DFT results

With r2SCAN, we obtain for YMgIn in P63/mmc a mean Bader charge (Y) of 1.42 e, a mean Bader charge (Mg) of 1.33 e and a mean Bader charge (In) of -2.75 e.